CsYMnBr6 (P312), (11-20) surface, 14.0 Å film | DFT-PBEsol | surface energy: 0.15 J/m2
Li2AcBS4 (I-42m), (100) surface, 12.6 Å film | MS0 (remark: doubtful: it includes the strain energy of another functional's geometry) | surface energy: 0.73 J/m2
YFe4Ge2 (P42/mnm, no. 136), (100) face, 3.6 Å film | DFT-r2SCAN (remark: doubtful: it includes the strain energy of another functional's geometry) | surface energy: 1.70 J/m2
Hf4RuZn3 (P4/mmm, no. 123), (110) face, 6.9 Å film | DFT-r2SCAN | surface energy: 1.95 J/m2
KScSe2 (R3m, no. 160), (11-20) face, 5.9 Å film | DFT-r2SCAN | surface energy: 0.61 J/m2
Nb2Fe (I4/mcm, no. 140), (100) face, 6.0 Å film | DFT-PBEsol | surface energy: 2.84 J/m2
Zr2Ni3CuGa2 (P3m1, no. 156), (11-20) face, 8.2 Å film | DFT-HSE06 (remark: doubtful: it includes the strain energy of another functional's geometry) | surface energy: 2.01 J/m2
URuB4 (Cmmm, no. 65), (010) face, 14.0 Å film | BEEF-vdW (remark: doubtful: it includes the strain energy of another functional's geometry) | surface energy: 2.97 J/m2
RbLiZnO2 (I-4m2, no. 119), (100) face, 3.5 Å film | DFT-r2SCAN | surface energy: 0.59 J/m2
MgLa3Al (Cmcm, no. 63), (001) face, 8.2 Å film | r²SCAN+D3(BJ)+SOC | surface energy: 0.93 J/m2
Pt3Cu7 (C2/m, no. 12), (010) face, 5.6 Å film | DFT-PBEsol | surface energy: 2.05 J/m2
CsRbHCl (R3m), (11-20) surface, 4.5 Å film | SevenNet-l3i5 (machine-learned potential) | surface energy: 0.15 J/m2